Compound	Space group	Case	Method	Remark	Result
ScAgGa	Immm	(100) surface, 8.9 Å film	HISS	-	electronic density of states near the Fermi level (within about 0.2 eV) 0.542 states/eV per atom
ZrTa3C4	I4/mmm	neutral C vacancy (next to 4 Ta and 2 Zr), 32-atom cell	r²SCAN	-	average outward relaxation of the first-neighbor shell around the defect 0.067 Å; displacement d_max of the most displaced host atom 0.127 Å
Au3SnSb2	I4/mmm	(100) surface, 8.0 Å thick	PBEsol	doubtful	electronic density of states near the Fermi level (within about 0.2 eV) 0.473 states/eV per atom
K2HgSnTe4	I-42m	-	vdW-DF3-opt1	-	formation energy -0.6 eV/atom
Sr3CaZn4	P4/mmm	lanthanum replacing calcium, substituted fraction x = 1/4	AM05	-	electronic density of states near the Fermi level (within about 0.4 eV) 0.629 states/eV per atom
NaAgF2	C2/m	(100) surface, 13.6 Å thick	LDA	-	IP 6.2 eV
Nb2MoTe6	C2/m	-	r2SCAN+D3(BJ)	-	mean interlayer distance 6.929 Å
Sc3Rh4Cu	R-3m	neutral rhodium-on-scandium antisite (8-fold site), 32 atoms per supercell	vdW-DF2	-	electronic density of states near the Fermi level (within about 0.4 eV) 0.632 states/eV per atom
Ru2RhAl3	P-3m1	(10-10) surface, 14.6 Å film	r²SCAN	-	specific surface energy 2.8 J/m2
Ta3AlC2	P6_3/mmc	lithium replacing aluminum, substituted fraction x = 1/8	r²SCAN	doubtful	ΔE_sub 1.5 eV
Zr5NbFe3Zn3	Cmm2	-	r²SCAN	-	density 7.374 g/cm^3; ⟨d_NN⟩ 2.741 Å; a-axis length 4.599 Å; lattice constant b 13.80 Å; c-axis lattice parameter 6.479 Å; mean Nb–neighbor distance (12 nearest neighbors) 2.904 Å
HfMoO4	I4_1/amd	-	BLYP	-	computed widest gap in the density of states around E_F 0.794 eV; computed energy separation between the highest filled and lowest empty states 0.794 eV